DFT results

tetragonal CuCsC2 [P4_2/mmc], neutral vacant carbon site, simulation box of 32 atoms
functional: LDA
total spin magnetic moment of the cell: 2 μ_B

Au3Sb2, (0001) film, about 8 Å thick, with Pt for the outermost Au
functional: HSE06
computed band-gap energy: 0.00 eV

Y2PdAs2 [P63mc], Pt substituting for Pd, 1 in 8
functional: HSE06
remark: doubtful
density of states N(E) averaged over approximately EF ± 0.4 eV: 0.121 states/eV per atom

Sc5TiAs6 [C2/m], neutral Sc vacancy (site 2 of 3), 36-atom cell, from the pure elements
functional: LDA
remark: doubtful: it includes the strain energy of another functional's geometry
ΔEf: 4.80 eV

orthorhombic TaSr2NO3 [Cmcm]
functional: r2SCAN
atomic volume: 14.8 Å^3/atom

rhombohedral LuHCl [R-3m]
functional: r2SCAN+rVV10+SOC
atomic volume: 16.8 Å^3/atom

monoclinic Ga6Cu6Y [C2/m]
functional: r2SCAN
density of states N(E) averaged over approximately EF ± 0.4 eV: 0.238 states/eV per atom

Ba2HfS2Se2 [I4/mmm], (100) surface, 4.9 Å film
functional: PBEsol
computed band-gap energy: 1.74 eV

Hg2Sb12Se7Te14 [P1], close pair
functional: SevenNet-0+D3(BJ) (machine-learned potential)
energy change ΔE on forming the pair from isolated defects: 0.036 eV

hexagonal Ga3AuPd2Mg3 [P-62m], neutral gold-on-gallium antisite defect, simulation box of 27 atoms
functional: r2SCAN+SOC
density of states N(E) averaged over approximately EF ± 0.4 eV: 0.312 states/eV per atom

monoclinic In6PAs2Sb3 [Cm], neutral interstitial arsenic, simulation box of 24 atoms
functional: optB86b-vdW
computed energy gap between occupied and unoccupied states: 0.000 eV

tetragonal Ru4NbTi3 [P4/mmm], neutral vacant titanium site (site 1 of 2), simulation box of 32 atoms
functional: r2SCAN
average displacement of first-nearest-neighbor atoms away from the defect site: 0.013 Å
max. displacement of host atoms: 0.120 Å

Ruddlesden-Popper Ba2SnO4 [I4/mmm], C substituting for O (next to 1 Sn), 1 in 20
functional: DD-r2SCANH
computed maximum bandgap in the neighbourhood of the Fermi energy: 3.655 eV
computed energy gap between occupied and unoccupied states: 3.655 eV
total spin magnetic moment of the cell: 2 μ_B
largest atomic spin magnetic moment: 1.235 μ_B

orthorhombic ZnCu14Au [Amm2]
functional: r2SCAN
density of states N(E) averaged over approximately EF ± 0.4 eV: 0.284 states/eV per atom

triclinic Hg2OCl [P-1], cadmium substituting for mercury (2-fold site), 1 of 16 replaced
functional: r2SCAN+rVV10
substitution energy E_sub: -1.12 eV

hexagonal AlNiGd(10-10) slab [P-62m], 11.8 Å thin film
functional: HISS
density of states N(E) averaged over approximately EF ± 0.2 eV: 0.511 states/eV per atom
DOS spin polarization near EF: 19.39 %
largest atomic spin magnetic moment: 7.258 μ_B

SiSSe [P21/c], sheet, 1 layer
functional: HSE06+D3
avg. NN distance rNN: 2.176 Å
thickness d from the bottommost to the topmost atom: 3.479 Å
unit-cell edge length a: 6.222 Å
b-axis length: 7.750 Å

tetragonal PdTa5 [P4/mmm]
functional: PBEsol
lowest ω_opt(Γ) (< 0 if imaginary): 72.41 cm⁻¹

triclinic Nb2Ta4HfC7 [P-1], neutral hafnium-on-niobium antisite defect, supercell size: 28 atoms, reference: pure elements
functional: r2SCAN+SOC
ΔEf: -0.98 eV

InGaZnO4 [R3m], Rh substituting for In, 1 in 4
functional: PBEsol
computed energy gap between occupied and unoccupied states: 0.458 eV

Cu2HgIn2S5 [Cm], (010) surface, 5.9 Å film
functional: HISS
computed Eg (direct): 0.808 eV

tetragonal Ru3Hf5 [P4/mmm], palladium substituting for ruthenium (site 1 of 2), 1 of 12 replaced
functional: MS-PBEl
density of states N(E) averaged over approximately EF ± 0.4 eV: 0.695 states/eV per atom

tetragonal ZnPd6Si(100) slab [I4/mmm], 6.1 Å thin film
functional: HSE06
remark: doubtful: it includes the strain energy of another functional's geometry
surface energy γ: 1.30 J m-2

rock-salt TiC [Fm-3m], gadolinium substituting for titanium, 1 of 16 replaced
functional: r2SCAN
substitution energy E_sub: 3.98 eV

NbW4 [I4/m]
functional: PBEsol
atomic volume: 16.0 Å^3/atom

CoNi [Pmmn]
functional: r2SCAN
density of states N(E) averaged over approximately EF ± 0.4 eV: 0.806 states/eV per atom
DOS spin polarization near EF: -67.54 %
largest atomic spin magnetic moment: 1.943 μ_B
experiment: CoNi (Fm-3m): ordered moment = 1.8 μB (for Co, neutron diffraction)

MoCuO4-III(010) slab, 9.7 Å thin film
functional: PBEsol
remark: not the ground state; doubtful: two programs disagree under PBEsol
largest atomic spin magnetic moment: 0.635 μ_B

monoclinic SnThRb2S4 [P2/m], strontium substituting for rubidium (site 2 of 2), 1 of 8 replaced
functional: r2SCAN
substitution energy E_sub: 0.16 eV

tetragonal Ni3CoFe(110) slab [I4mm], 6.9 Å thin film
functional: r2SCAN+rVV10
density of states N(E) averaged over approximately EF ± 0.2 eV: 0.929 states/eV per atom
DOS spin polarization near EF: -65.73 %
largest atomic spin magnetic moment: 3.240 μ_B

GdCuOSe [P4/nmm], (100) surface, 7.8 Å film
functional: r2SCAN
remark: doubtful: it includes the strain energy of another functional's geometry
surface energy γ: 0.95 J m-2

Y4InSnC2 [P-6m2], neutral Y-on-In antisite, 32-atom cell, from the pure elements
functional: PBEsol
remark: doubtful
ΔEf: 0.50 eV

KCeSiS4 [P21/m], N substituting for S (site 2 of 3), 6.25% N
functional: HSE06
computed energy gap between occupied and unoccupied states: 1.770 eV
total spin magnetic moment of the cell: 3 μ_B
largest atomic spin magnetic moment: 0.982 μ_B